Calculated properties

compound; space group; case; method; remark; result
elementary step cyclo[CCCH2CHCHCHCH2CH]* → cyclo[CCCH2CHCHCCH2CH]* + H* on the Rh(211) surface; -; -; optB88-vdW//rev-vdW-DF2; the same calculation in rev-vdW-DF2 missed its lab check; Ea from the adsorbed reactant 1.10 eV
gas-phase ligand exchange AlH(CH3)2 + AlH(CH3)2 → AlH2(CH3) + Al(CH3)3; -; -; r²SCAN-D4//ωB97X-D3(BJ); not checked against measurements; heat of reaction ΔH at 298 K 0.8 kJ/mol
tetragonal (P42/nmc) ZrO2 with Yb on 6.25% of the cation sites and compensating vacancies on 1.56% of the O sites; -; stress-free, one quasi-random Zr30Yb2O63 cell; HSE06; not checked against measurements; "shortest edge length of the pseudo-cubic unit cell 5.088 angstrom; intermediate pseudocubic lattice constant 5.092 angstrom; pseudocubic long-axis length 5.178 angstrom"
the gas-phase dissociative ionization e⁻ + ZrF4(AsH3) → ZrF3(AsH3)⁺ + F + 2 e⁻; -; -; r²SCAN-D4//ωB97X-D3(BJ); not checked against measurements; thermodynamic threshold energy at 0 K 12.95 eV
the gas-phase dissociation InMe(iBu)⁻ → In(iBu) + CH3⁻; -; -; ωB97M-V//ωB97X-D3(BJ); not checked against measurements; E_diss at 0 K 2.43 eV
alpha-quartz SiO2; P3_221; carbon–copper defect pair (C_Si–Cu_i), in its lowest form at each charge; HSE06; "the supercell may bias an open shell's anisotropy; not checked against measurements"; "formation enthalpy change ΔHf of the defect (q = +2, EF = E_VBM) at -1.5% hydrostatic volumetric strain -39 meV; formation enthalpy change ΔHf of the defect (q = +2, EF = E_VBM) at +1.5% hydrostatic volumetric strain 49 meV; change in defect formation energy at -2% biaxial strain in the (001) plane for charge state +2, with the Fermi level at the VBM -59 meV; change in defect formation energy at +2% biaxial strain in the (001) plane for charge state +2, with the Fermi level at the VBM 104 meV; ΔE_form (-1% strain, uniaxial stress ∥ [100], q = +2, EF at VBM, most stable orientation) -41 meV; ΔE_form (+1% strain, uniaxial stress ∥ [100], q = +2, EF at VBM, most stable orientation) 21 meV"
InGaZnO4 quenched into the amorphous state at 270 K ps⁻¹; -; "Ga atom (bonded to 4 O; 3.26 Å from the defect) at an O vacancy holding one H (charge -1; as H on metal; the missing O was bonded to 1 In, 1 Ga and 1 Zn; nearest metals Zn at 1.5 Å, Ga at 2.0 Å, In at 2.8 Å, In at 3.2 Å and Ga at 3.3 Å)"; HSE06 on r²SCAN geometries; "such values missed their lab check; a learned potential made the glass; it may ionize in a larger cell; metals trap two of the electrons, and in HSE06 such forms are almost never as stable as charge +1; the sign means little, as η is near 1"; nuclear quadrupole coupling constant C_Q of ⁷¹Ga 9.8 MHz
elementary step Ta(CH3O)(NH3)* → Ta(CH3OH)(NH2)* on the N termination of ε-TaN(10-11); -; -; RPBE//rev-vdW-DF2; -; Ea from the adsorbed reactant 1.24 eV
unimolecular gas-phase decomposition of CF3CH2CF3 to CF3CH2 + CF3; -; parent molecule: 1,1,1,3,3,3-hexafluoropropane; CCSD(T)//ωB97X-D3(BJ); not checked against measurements; bond strength (BDE, 0 K) 4.22 eV
cristobalite-like GeSe2; I-42d; fluorine atom occupying a selenium lattice site (FSe); r²SCAN+rVV10; -; "Bader charge of the F atom in charge state +1 -0.75 e; Bader charge of the F atom in charge state -1 -0.74 e"
amorphous 2:2:1 indium-gallium-zinc oxide; -; "Ga atom (neighbours O at 1.82, 1.84, 1.85 and 1.87 Å; nearest metal Ga at 3.16 Å), defect-free, quenched sample 3"; LAK ΔSCF on r²SCAN geometries; "not checked against measurements; a learned potential made the glass"; Ga 2p XPS binding energy shift vs. the mean over Ga atoms in the defect-free film -0.18 eV
a shorted capacitor of tetragonal (P4mm) KNbO3 (001) between SrO-ended SrNbO3(001) electrodes; -; 17 cation planes thick, ending in NbO2, cubic perovskite SrNbO3 strained to fit the film, abrupt single-domain model; RPBE on r²SCAN+rVV10 geometries; "the same calculation in r2SCAN+rVV10 missed its lab check; sensitive to the k-mesh; carriers spilled into the film in r2SCAN+rVV10, so barriers and fields reflect a pinned band edge, not the interface; rough, as the potential in the film isn't linear; includes any change in the interface's bonding"; ΔφBn on switching P from pointing toward the electrode to pointing away from it -0.09 eV